DFT results

With r2SCAN+rVV10, we obtain for Pd5Se2Sn (space group I4/mmm, tetragonal) a magnetic moment per atom of 0.0 μ_B/atom. With r2SCAN+U, we obtain for MnO6Si2 (space group P42/mnm, tetragonal) a maximum local magnetic moment of 2.56 μ_B, a magnetisation μ0M of 0.00 T and a min(E_non-FM) − EFM of -1 meV per magnetic atom. Calculations on HoCrTeO6 (space group P-31c) with r2SCAN+U+rVV10 yield an incompressibility of 172 GPa. Calculations on MoO6Sr3 (space group R-3, rhombohedral) with r2SCAN yield a cell volume per atom of 16 Å^3/atom. With r2SCAN+rVV10, we obtain for As2In2Rb(11-22) (space group P63/mmc, hexagonal) a surface energy γ of 0.4 J m⁻². Calculations on Mo3O12Sb2 (space group P21/c, monoclinic) with HSE06 yield an ε(0) of 16. Calculations on Sr2SCl2 (space group P-3m1) (temperature: 300) with Boltzmann equation in the hybrid HSE06+D3 yield an average κL at 300 K (HSE06, BTE) of 2.01 W m-1 K-1, a lattice contribution to the thermal conductivity at 300 K, minimized over direction (Boltzmann equation, HSE06 hybrid functional) of 1.85 W m-1 K-1, a ratio of largest to smallest principal lattice thermal conductivity at 300 K from the phonon Boltzmann equation at the HSE06 level of 1.13, a mean relative phonon linewidth at 300 K (BTE, HSE06) of 4.21 % and a coherence fraction κC/κL at 300 K (HSE06, BTE) of 8.37 %. With rev-vdW-DF2, we obtain for Cl4W (space group C2/m, monoclinic) a magnetic moment per atom of 0.0 μ_B/atom. Calculations on CuPt-ordered AlAs2Ga with strained cells' stresses (r2SCAN+rVV10) yield a longitudinal elastic modulus (AMSET input) of 138 GPa. Calculations on Ag6O8Te (space group R-3, rhombohedral) with r2SCAN yield an incompressibility of 46 GPa. With r2SCAN, we obtain for Ba4Ga2O7(100) (space group P21/c, monoclinic) (remark: perhaps lowered by a distortion) a surface energy γ of 0.6 J m⁻². With strained cells' stresses (r2SCAN), we obtain for Mg2SnGeN4 (space group Pmn21) a longitudinal elastic modulus (AMSET input) of 252 GPa. With r2SCAN+rVV10, we obtain for As4Cu6S9 (space group P1, triclinic) a mass per unit volume of 4.53 g/cm3, an energy relative to competing phases of 30 meV atom⁻¹ and an atomization energy per atom of 3.68 eV per atom. In the lab, it shows a density of 4.46 g/cm³ (sinnerite, synthetic, calculated from cell, X-ray cell). Calculations on BeCd3S4 (space group I-42m, tetragonal) with AMSET without the carriers' screening of phonons (r2SCAN's bands fitted to HSE06's, with spin-orbit coupling) yield a relative contribution of polar optical phonons to hole scattering in the pure crystal at 900 K of 94 %, an AMSET peak σS² along the most favorable axis divided by σS² along the least favorable axis at equal p-type doping and 900 K of 1.2, a (S²σ)_max for hole doping along the highest-PF axis (AMSET, T = 900 K) of 15.8 μW/(cm K²), an AMSET-predicted p-type electrical conductivity at a carrier density of 10¹⁹ cm⁻³ and T = 900 K of 6 S/cm and a μp from AMSET at 900 K and 10¹⁹ holes/cm³ of 4 cm2/V·s. Calculations on beta-O5SV (space group Pnma, orthorhombic) with r2SCAN+U yield a magnetic moment per atom of 0.0 μ_B/atom. Calculations on O5Y2Zr (space group C2/m, monoclinic) with r2SCAN yield a cell volume per atom of 14 Å^3/atom. With HSE06, we obtain for Sr6ScAl(BO3)6 (space group R-3) (temperature: 300) a maximum directional lattice thermal conductivity κ_lat at T = 300 K (BTE with HSE06 force constants) of 2.96 W m-1 K-1, an average lattice thermal conductivity without isotope scattering at 300 K from the Boltzmann transport equation using HSE06 of 2.45 W m-1 K-1, a relative contribution of four-phonon processes to the scattering of heat-carrying modes at 300 K, from the Boltzmann transport equation with HSE06 of 6.4 %, a κ-weighted median phonon MFP (HSE06, BTE, 300 K) of 20.5 nm, a lattice thermal conductivity along the a axis at 300 K from the Boltzmann transport equation with HSE06 of 2.17 W m-1 K-1 and a HSE06 phonon thermal conductivity in the b direction at 300 K from Boltzmann transport theory of 2.17 W m-1 K-1. With r2SCAN+rVV10, we obtain for the (0001) surface of RbK2Ag3As2 (space group R-3m) (remark: may be polar) a surface energy γ of 0.5 J m⁻². With linear response in PBEsol, we obtain for N4Ti3Zr (space group Pm-3m, cubic) a dimensionless e-ph coupling constant of 0.76. With rev-vdW-DF2, we obtain for Na2AuBi (space group Cmcm) a formation energy of -0.4 eV per atom. Calculations on SbSiTe3 (space group R-3) with HSE06, on the structure from r2SCAN yield a high-frequency dielectric constant (HSE06) of 13.17. With r2SCAN, we obtain for cubic ClNaO3 a mass per unit volume of 2.53 g/cm3, an energy relative to competing phases of 121 meV atom⁻¹ and an atomization energy per atom of 2.91 eV per atom. Experiment gives it a density of 2.49 g/cm³ (FeSi type). With DD-r2SCANH with spin-orbit coupling, we obtain for chalcopyrite-type P2SiZn a bandgap difference (lowest direct − fundamental, DD-r2SCANH) of 0.00 eV. With anisotropic Eliashberg theory in r2SCAN, we obtain for Tb5AsSe5 (space group C2/m) an anisotropic Eliashberg Tc (r2SCAN, with any spin-orbit correction) of 0.0 K. With r2SCANh, we obtain for Bi2O9Si3 (space group P63/m, hexagonal) an ε(0) of 9. Calculations on InTe3Y4 (space group Cmmm, orthorhombic) with r2SCAN+rVV10, for the best-conducting or the mean polarisation (remark: above a zero of ε1 at 0.92 eV that is too damped to count) yield a lowest plasmon energy (best-conducting or mean polarization) of 15.15 eV. Calculations on NiV2O6 (space group P-1) with r2SCAN yield a maximum local magnetic moment of 1.58 μ_B, a magnetisation μ0M of 0.00 T and a min(E_non-FM) − EFM of -1 meV per magnetic atom. With Meep, on r2SCAN+U+rVV10 with the gap of HSE06, we obtain for Ca2O8V3 (space group C2/m, monoclinic) an extinction ratio of the wire-grid polariser at a wavelength of 248 nm of 12.0 dB and a wire-grid transmittance T at λ = 248 nm of 66 %. Calculations on PrSmTe3 (space group Pnma) with r2SCAN yield a G of 28 GPa and an E of 73 GPa. Calculations on Al2CaO4(001) (space group P21/m, monoclinic) with r2SCAN+rVV10 yield a surface energy γ of 1.5 J m⁻². Calculations on the (221) surface of SrS (space group Pm-3m) with r2SCAN yield a surface energy γ of 0.6 J m⁻². With r2SCAN, we obtain for OSeTh (space group P4/nmm, tetragonal) a magnetic moment per atom of 0.0 μ_B/atom.